First-principles data

formula & space group & system & method & remark & result \\
\hline
Sn3La5O & Fmmm, orthorhombic & S_O center, substituted fraction x = 1/4 & SevenNet-l3i5 (machine-learned potential) & - & energy of substitution 2.86 eV \\
ZnCuIr2(110) & P4mm, tetragonal & 7.7 Å thick & PBEsol & - & electronic DOS in a window of about ±0.2 eV centered on the Fermi energy 0.727 states/eV per atom \\
In2Zn4Zr3(110) & C2/m, monoclinic & 7.9 Å thick & LDA & - & vacuum work function 4.42 eV \\
SnSr5Se6(010) & C2/m, monoclinic & 19.6 Å thick & SevenNet-0 (machine-learned potential) & - & E_surf 0.54 J/m2 \\
Pt4Co3Fe & I4/mmm, tetragonal & neutral Co_Fe center, 32-atom simulation cell, with respect to the elemental phases & MACE-MPA-0 (machine-learned potential) & - & defect formation energy 0.40 eV \\
Zr8N3O2 & C2/m, monoclinic & Sn_Zr center (next to 2 N and 2 O), substituted fraction x = 1/16 & PBEsol & - & energy of substitution 2.36 eV \\
SnAuAs & - & (11-20) slab, approximately 8 Å thick, indexed in the unit cell of the ordered structure & r2SCAN & - & electronic DOS in a window of about ±0.2 eV centered on the Fermi energy 0.412 states/eV per atom \\
Al4MgCa & F-43m, cubic & Sr_Ca center, substituted fraction x = 1/8 & PBEsol & doubtful & electronic DOS in a window of about ±0.4 eV centered on the Fermi energy 0.545 states/eV per atom \\
Ba8Au2P & C2/m & (010) surface, 9.9 Å film & r2SCAN+D3(BJ)-ATM & doubtful: it includes the strain energy of another functional's geometry & E_surf 0.38 J/m2 \\
CuPdSr2As2(11-20) & P-6m2, hexagonal & 8.4 Å thick & LDA & - & vacuum work function 3.93 eV \\
Pb4Ca2Se3S3 & Pmmm, orthorhombic & - & PBEsol & - & photon energy at which the absorption coefficient reaches 10 μm⁻¹ 1.904 eV; reflectance (589 nm) 41.88 %; refractive index at a wavelength of 589 nm 4.519; k at 589 nm 0.801; refractive index at a wavelength of 193 nm 1.034; k at 193 nm 2.125 \\
Sn4TiS5Se5 & P3m1, trigonal & P_Se center (site 3 of 5), substituted fraction x = 1/15 & vdW-DF3-opt2 & - & calculated ε(lowest unoccupied) − ε(highest occupied) 0.000 eV \\
Zn2Ni3Hf & P-3m1, trigonal & - & r2SCAN & - & a 4.174 Å; c-axis lattice parameter 10.30 Å; mass density 10.38 g/cm^3; mean nearest-neighbour (NN) spacing 2.492 Å; separation of the closest pair of atoms 2.401 Å \\
GaAlNSb & Cc & - & HISS+SOC & - & calculated energy band gap 1.47 eV \\
FeAl3Si2 & I4cm & - & AM05 & - & electronic DOS in a window of about ±0.4 eV centered on the Fermi energy 0.245 states/eV per atom \\
ordered Hf0.2Zr0.8Zn & P4/mmm, tetragonal & Ti_Hf center, substituted fraction x = 1/4 & HSE06 & - & calculated ε(lowest unoccupied) − ε(highest occupied) 0.000 eV \\
ordered Ga0.5Al0.5Sb & Pca21, orthorhombic & - & HSE06 & - & calculated ε(lowest unoccupied) − ε(highest occupied) 0.156 eV \\
Mg2RhSi & P63/mmc & neutral Mg vacancy, 32-atom cell, from the pure elements & r2SCAN & - & defect formation energy 1.05 eV \\
ZnHf5(010) & Cmmm, orthorhombic & 12.9 Å thick & HSE06 & - & calculated energy band gap 0.00 eV \\
AuSb2F12 & P-1, triclinic & - & SCAN+rVV10 & doubtful: it includes the strain energy of another functional's geometry & E_f -2.12 eV per atom \\
AlAg3 & C2/m, monoclinic & Pb_Al center, substituted fraction x = 1/8 & r2SCAN+SOC & - & electronic DOS in a window of about ±0.4 eV centered on the Fermi energy 0.275 states/eV per atom \\
InTi2 & P63/mmc, hexagonal & neutral O_i center, 36-atom simulation cell, with respect to the elemental phases & LDA & doubtful: it includes the strain energy of another functional's geometry & defect formation energy -5.31 eV \\
NiRh2Ge(110) & Fm-3m, cubic & 4.2 Å thick & vdW-DF-C09 & doubtful: it includes the strain energy of another functional's geometry & E_surf 2.16 J/m2 \\
Ni3Mg2Si & R-3m, rhombohedral & neutral Vac_Mg center, 24-atom simulation cell & r2SCAN & - & electronic DOS in a window of about ±0.4 eV centered on the Fermi energy 0.487 states/eV per atom \\